Calculated properties

With r²SCAN, we obtain for Al1 Ho1 Ti2 (space group No. 2) (remark: 4f moments left out) a largest local moment of 0.84 Bohr magnetons, a μ_0M_s of 0.01 T and a magnitude of the spin polarisation P at the Fermi energy of 3 %.
With r²SCAN+rVV10, we obtain for Fe4 Se5 V1 (space group No. 11) a largest local moment of 3.08 Bohr magnetons and a μ_0M_s of 0.00 T.
Calculations on Ac4 Mn3 Ni1 O12 (space group No. 148) with r²SCAN+U yield a largest local moment of 3.79 Bohr magnetons, a μ_0M_s of 0.61 T and a FM stabilisation energy against the most favourable competing order of 26 meV per magnetic atom.
With r²SCAN, we obtain for As4 Ba2 Co1 Fe1 Zn2 (space group No. 115) (remark: the magnetic order is undecided) a largest local moment of 3.00 Bohr magnetons, a μ_0M_s of 0.11 T and a magnitude of the spin polarisation P at the Fermi energy of 3 %.
With r²SCAN, we obtain for Co3 Cu4 H5 Pd2 (space group No. 139) a largest local moment of 1.60 Bohr magnetons, a μ_0M_s of 0.00 T, a magnitude of the spin polarisation P at the Fermi energy of 0.00 % and a FM stabilisation energy against the most favourable competing order of -117 meV per magnetic atom.
Calculations on Te4 V1 Zr1 (space group No. 11) with r²SCAN+rVV10 (remark: the magnetic order is undecided) yield a largest local moment of 1.74 Bohr magnetons, a μ_0M_s of 0.00 T, a magnitude of the spin polarisation P at the Fermi energy of 0.00 % and a FM stabilisation energy against the most favourable competing order of -1 meV per magnetic atom.
Calculations on Cr1 F6 Ni1 (space group No. 148) with r²SCAN+rVV10 yield a largest local moment of 1.79 Bohr magnetons, a μ_0M_s of 0.00 T and a FM stabilisation energy against the most favourable competing order of -49 meV per magnetic atom.
With r²SCAN0, we obtain for La2 O12 Sm3 Th3 (space group No. 160) (remark: 4f moments left out; the magnetic order is undecided) a largest local moment of 0.26 Bohr magnetons, a μ_0M_s of 0.04 T and a FM stabilisation energy against the most favourable competing order of 0.0 meV per magnetic atom.
With r²SCAN+rVV10, we obtain for Bi3 Co1 (space group No. 14) a largest local moment of 0.61 Bohr magnetons, a μ_0M_s of 0.00 T, a magnitude of the spin polarisation P at the Fermi energy of 0.00 % and a FM stabilisation energy against the most favourable competing order of -5 meV per magnetic atom.
Calculations on Al4 Fe16 Ge3 O32 (space group No. 1) with r²SCAN (remark: the magnetic order is undecided) yield a largest local moment of 3.70 Bohr magnetons, a μ_0M_s of 0.53 T and a FM stabilisation energy against the most favourable competing order of -42 meV per magnetic atom.
Calculations on Ag1 Cr1 Ir2 (space group No. 123) with r²SCAN yield a largest local moment of 3.13 Bohr magnetons, a μ_0M_s of 0.37 T, a magnitude of the spin polarisation P at the Fermi energy of 51 % and a FM stabilisation energy against the most favourable competing order of 61 meV per magnetic atom.
Calculations on Cu2 Ni1 S6 W1 (space group No. 4) with r²SCAN+rVV10 yield a largest local moment of 1.14 Bohr magnetons, a μ_0M_s of 0.00 T and a magnitude of the spin polarisation P at the Fermi energy of 0.00 %.